Simulation summary

Within HSE06@PBE, a (110)-cut slab of ZnSe (zinc selenide) (film thickness ~10 Å) is found to have a CBM depth below vacuum of 3.48 eV.
Within DFT-PBEsol, the (101̄0) face of wurtzite InSb (space group P6₃mc) (4.0 Å thick film) is found to have a CBM depth below vacuum of 3.73 eV. When InSb (cubic, F-43m) is measured, the electron affinity is 4.59 eV.
Within DFT-PBE, the (001) surface of rock-salt PbTe (space group Fm-3m) (6.6 Å film) is found to have a CBM depth below vacuum of 3.34 eV. As measured, PbTe (Fm-3m) has an electron affinity of 4.6 eV.
Within DFT (r2SCAN), the (112̄0) face of rhombohedral ordered Ga₀.₈Al₀.₂As (space group R3m) (4.1 Å thick film) is found to have a CBM depth below vacuum of 3.62 eV.